Computed values

Q: What does ωB97X-D3(BJ) give for the gas-phase oxidative addition Rh(CH2CHCH2)(CO)2 + HF → RhH(CH2CHCH2)F(CO)2?
A: The Hirshfeld charge on the Rh in the first reactant is 0.16 e, the F-H distance (reacting bond in the second reactant) is 0.93 Å, the F-H Mayer bond order (reacting bond in the second reactant) is 0.97 and the Hirshfeld charge on the F in the second reactant is -0.22 e.

Task: estimate the PBEsol on r2SCAN geometries result for an additional Mn atom in F-doped silica glass (SiOF) with 7% F (q = +1 e, Fermi level in mid-gap, arithmetic mean over the global-minimum sites of the cells) (remark: not checked against measurements; the glass is a bond-switching model).
Answer: solution energy (against bulk Mn) 3.41 eV and solution energy (against a free Mn atom) -1.14 eV

Task: estimate the r2SCAN molecular dynamics result for one impact of a neutral 15 eV Ar atom on monolayer of WS2 (incident along the normal, aimed at a point 0.1 Å from the middle of the widest gap between the top atoms, on a line that passes 1.73 Å from S at the top and 1.87 Å from S at the top, slab at 0 K, depths below the host's highest atom, negative above it) (remark: one trajectory, not a mean).
Answer: kinetic energy of the slab (at 72.1 fs) 3.65 eV, kinetic energy of the slab (at 86 fs) 2.50 eV, kinetic energy of the slab (at 96.9 fs) 2.92 eV, kinetic energy of the slab (at 107.2 fs) 2.57 eV and kinetic energy of the slab (at 151.4 fs) 3.72 eV

Task: estimate the r²SCAN result for an O atom (bonded to 2 In and 2 Ga; 2.50 Å from the defect) at an O vacancy with one H 2.8 Å away (charge -1; as H on metal; the missing O was bonded to 3 In and 1 Ga; the metals nearest to the vacant site are Ga at 1.4 Å, In at 2.0 Å, In at 2.5 Å, In at 3.6 Å and Ga at 3.9 Å) in non-crystalline In–Ga–Zn oxide with [In]:[Ga]:[Zn] = 3:1:1 (remark: such values missed their lab check; a learned potential made the glass; metals trap two of the electrons, and in HSE06 such forms are almost never as stable as charge +1).
Answer: quadrupole coupling C_Q of ¹⁷O 2.31 MHz and field-gradient asymmetry η 0.47

Task: estimate the r2SCAN ΔSCF on r2SCAN+rVV10 geometries result for a C atom (in C7H17HfN2O2; bonded to 3 H and C; one of 2 alike) of the adsorbed product of the step O-Hf(NEtMe)3* + HCOOH → O-Hf(NEtMe)2(O2CH)* + HNEtMe (earlier: Hf(NEtMe)4 binds at O-H and loses NEtMe as HNEtMe) on α-cristobalite SiO2(101) with 4.9 single silanols per nm² (coverage 0.61 per nm²) (remark: its lab check passed, but had no case like this; the product may have lower forms).
Answer: core-level C 1s binding energy (from the vacuum level of the adsorbate-free surface, calibrated to one measured line) 289.83 eV

Q: What does r²SCAN give for O_i in the interface region of Al2O3 on As-terminated In0.5Ga0.5As(001) (2.9 Å into the amorphous Al2O3 from interface 1, the upper As-terminated (001) face of In0.5Ga0.5As against Al2O3, bonded to 3 Al at charge -2, Fermi level at the VBM of In0.5Ga0.5As, against O2 molecules) (remark: one site in one model; includes a wider rearrangement of the stack; the defect moves or rebonds away from this site; not converged with the cell's size; not checked against measurements)?
A: The formation energy (charge -2) is -3.00 eV.

Q: What does LAK on r2SCAN geometries give for an O atom (bonded to 3 In and 1 Ga; 3.33 Å from the defect) at interstitial H (charge -1; as a hydroxyl; nearest metals In at 2.6 Å, In at 2.6 Å, In at 2.7 Å, In at 2.7 Å and In at 3.1 Å) in amorphous InGaO_x (In/Ga = 3/1) (remark: such values missed their lab check; a learned potential made the glass; metals trap two of the electrons, and in HSE06 such forms are almost never as stable as charge +1; includes a lasting rearrangement of the glass)?
A: The quadrupole coupling C_Q of ¹⁷O is 1.94 MHz.

Q: What does r2SCAN with half a core hole give for an O atom (of a hydroxyl; neighbours Ga at 1.91 Å (which has 4 O), Zn at 2.19 Å (4 O), In at 2.37 Å (6 O); H at 0.989 Å; 0.99 Å from the defect) at interstitial H (charge +1; as a hydroxyl; nearest metals Ga at 2.3 Å, Zn at 2.3 Å, Ga at 2.4 Å, Ga at 2.5 Å and In at 2.8 Å) in non-crystalline In–Ga–Zn oxide with [In]:[Ga]:[Zn] = 1:4:1 (broadened by 1 eV, energy scale aligned to the experimental peak of ZnO) (remark: not checked against measurements; a learned potential made the glass)?
A: The peak cross-section of the O K-edge absorption (1st of 2 peaks) is 1.10 Mb and the peak cross-section of the O K-edge absorption (2nd of 2 peaks) is 1.61 Mb.

Task: estimate the ωB97M-V//ωB97X-D3(BJ) result for the abstraction SiF4(g) + SiCl3(g) → SiF3(g) + SiCl3F(g).
Answer: reaction enthalpy at 298 K 36.7 kJ/mol, Gibbs energy of reaction at 100 °C and 1 bar 32.6 kJ/mol, Gibbs energy of reaction at 200 °C and 1 bar 31.5 kJ/mol, Gibbs energy of reaction at 300 °C and 1 bar 30.4 kJ/mol and Gibbs energy of reaction at 400 °C and 1 bar 29.2 kJ/mol

Q: What does PBEsol give for Hf0.5Zr0.5O2, o-phase, Pbca, antipolar (epitaxially strained to the (011) plane of the polar phase at -1% biaxial strain, in its own lowest-energy orientation, single Hf16Zr16O64 SQS) (remark: not checked against measurements)?
A: The energy relative to the polar Pca21 film is -16.0 meV per formula unit.

Task: estimate the RPBE//rev-vdW-DF2 result for Cu(Me-amd) adsorbed on Al/Cu-terminated θ-CuAl2(101) (Me-amd: N,N'-dimethylacetamidinate) (remark: the same calculation in rev-vdW-DF2 missed its lab check on binding energies).
Answer: harmonic free energy of adsorption at 10 Pa (200 °C) -1.84 eV, harmonic free energy of adsorption at 10 Pa (300 °C) -1.54 eV and harmonic free energy of adsorption at 10 Pa (400 °C) -1.23 eV

Task: estimate the harmonic transition-state theory on rev-vdW-DF2 result for the reaction Co(CO)3(NO)* → Co(CO)3* + NO* on Si-terminated CoSi2(111) precovered with 8.1 Cl per nm² (1.12 nm² cell) (remark: this method missed its lab check on clean surfaces' barriers; the surface itself rearranges; only an estimate, as no saddle converged; may be too fast, as any rise to the separated fragments isn't counted).
Answer: log10 of the forward rate constant in s⁻¹ (200 °C) -12.7, log10 of the forward rate constant in s⁻¹ (300 °C) -8.1, log10 of the forward rate constant in s⁻¹ (400 °C) -4.9 and log10 of the reaction probability per collision from the gas (300 °C, if the layer doesn't block it) -22.7